First-principles data

With rev-vdW-DF2, we obtain for V4Se5S3 [Cm] (remark: doubtful: it includes the strain energy of another functional's geometry) a mixing enthalpy with respect to R3̄m VSe₂ and R3̄m VS₂ of 2.719 meV/atom.